RPBE//r2SCAN+rVV10 predicts that the etch reaction SnF4(s) + 3 CH3COOH(g) → SnF(CH3COO)3(g) + 3 HF(g) of bulk SnF4 crystal (space group I4/mmm) (remark: only r2SCAN+rVV10 has a lab check's verdict) has an overall reaction energy per atom removed of 0.26 eV.

HSE06-D3(BJ)//r2SCAN+rVV10 predicts that the reaction Ga* + 3 F* + 3 CH3OH(g) → Ga vacancy + Ga(OCH3)3(g) + 3 HF(g) at a top Ga atom (originally bonded to 6 F) on GaF3(01-12) at its sixfold site (2.01 nm² cell) (remark: r2SCAN+rVV10 missed its lab check on which materials etch) has an overall reaction energy per atom removed of 4.88 eV.